With r2SCAN+rVV10, we obtain for a freestanding (101)-oriented ZrO2 thin film 8 cation layers thick, cut from the ferroelectric orthorhombic Pca2_1 phase (polar axis c, at +3% biaxial strain, with 1 × (OH⁻ added on the positive face and H⁺ added on the negative face) per 39 Å² cell) (remark: not checked against measurements; the bare film is only metastable) an adsorption energy ΔE_ads of H2O on the bare slab, normalized per pair of surface charges added (negative if stabilizing) of -2.421 eV.

Calculations on a free-standing (001) film of 6 cation layers cut from tetragonal (P42/nmc) HfO2 (indexed on a 3.6 × 3.6 × 5.2 Å cell, with 1 × (3 O replaced by 2 N) on each face per 25 Å² cell) with r2SCAN on r2SCAN+rVV10 geometries (remark: not checked against measurements; the film left that phase as it relaxed, and what it became depends on the search; the bare film is only metastable) yield a reaction energy per 3 O replaced by 2 N in the bare film, consuming NH3 and releasing H2O (negative if favorable) of 5.186 eV.

Calculations on a free-standing (100) film of 6 cation layers cut from polar orthorhombic (Pca21) Hf0.5Zr0.5O2 (polar axis c, Hf and Zr in alternate planes, with 2 × (O replaced by 2 F) on each face per 26 Å² cell) with PBEsol on r2SCAN+rVV10 geometries (remark: not checked against measurements; the bare film is only metastable) yield an E(products) − E(reactants) per O replaced by 2 F when the clean slab reacts with HF and liberates H2O of -2.045 eV.